{"compound": "BaCa2Zn2In2", "space_group": "R-3m", "method": "r2SCAN meta-GGA", "energy of formation [eV/atom]": -0.42}
{"compound": "Pb2Cd2S3Se", "space_group": "#160", "method": "MACE-MPA-0 (machine-learned potential)", "energy of formation [eV/atom]": -0.52}
{"compound": "RbScSeS", "space_group": "#6", "system": "3 + 3 superlattice", "method": "r2SCAN meta-GGA", "energy of formation [eV/atom]": -1.92}
{"compound": "BaSrCd2Sb4", "space_group": "#99", "system": "1 + 1 superlattice", "method": "HSE06 hybrid DFT", "energy of formation [eV/atom]": -0.69}
{"compound": "Nb2Pd3Pt3", "space_group": "#59", "system": "2 + 2 superlattice", "method": "r²SCAN+D3(BJ)", "energy of formation [eV/atom]": -0.60}
{"compound": "CsRb3Pt2Bi2Sb2", "space_group": "Cm", "system": "2 + 2 superlattice", "method": "vdW-DF", "remark": "doubtful: it includes the strain energy of another functional's geometry", "energy of formation [eV/atom]": -0.48}
{"compound": "AlGaS2Te", "space_group": "#44", "system": "1 + 1 superlattice", "method": "DFT (PBEsol)", "energy of formation [eV/atom]": -0.71}
{"compound": "AgCu", "space_group": "R-3m", "method": "r2SCAN meta-GGA", "energy of formation [eV/atom]": 0.14}